compound	case	method	remark	result
H interstitial near the Al2O3/GaN(0001) interface	a-Al2O3 on Ga-face GaN(0001), interface 1, 5.1 Å into the a-Al2O3, 1 O neighbours for q = +1, 1 Al for q = -1	r2SCAN	one site in one model; one charge is only metastable; includes a wider rearrangement of the stack; the H stays a proton, with its electrons on the stack's own atoms; the same calculation in HSE06 missed its lab check	energy of the +1/0 transition level relative to the valence-band edge of GaN 4.37 eV
Ga dangling bond (backed by three N) with added H near the interface of SiO2 on the polar faces of GaN	d = 0.7 Å into GaN, interface 1: Ga-polar GaN(0001)/SiO2	HSE06	one site in one model; a lower structure may be missing; the passivant doesn't stay bonded at the defect; the defect moves or rebonds away from this site; its depth differs with its charge; this method missed its lab check	energy of the +2/0 transition level relative to the valence-band edge of GaN 1.61 eV
interstitial H at the interfaces of Si3N4 on both polar surfaces of GaN	interface 2: Si3N4 on N-face GaN(000-1), distance into amorphous Si3N4: 0.9 Å, coordination at charge +1: 1 N, at charge -1: 1 Si	TASK	one site in one model; the same calculation in HSE06 missed its lab check	energy of the +1/-1 transition level relative to the valence-band edge of GaN 2.68 eV
H interstitial near the interface of pseudomorphic Al0.25Ga0.75N with GaN(0001)	5.0 Å into the Al0.25Ga0.75N from interface 1, the Ga face, (0001), of GaN against Al0.25Ga0.75N, bonded to 1 N at charge +1, bonded to 1 Al + 2 Ga at charge -1	TASK	one site in one model; the same calculation in HSE06 missed its lab check	energy of the +1/-1 transition level relative to the valence-band edge of GaN 2.34 eV